DFT results

a free-standing (001) film of 6 cation layers cut from monoclinic (P21/c) Hf0.5Zr0.5O2, Hf and Zr in alternate planes, 2×1 cell, bare, doped with 2 Gd for Hf and 1 O vacancy per 53 Å² cell, dopants in the outermost cation layer at the face with the lower vacuum level before doping by r2SCAN+rVV10 (remark: not checked against measurements) => energy of solution of bixbyite Gd2O3 with formation of monoclinic HfO2 -0.294 eV per Gd, vacuum-level shift on doping at the face where the level was initially higher minus that at the face where it was initially lower 0.76 eV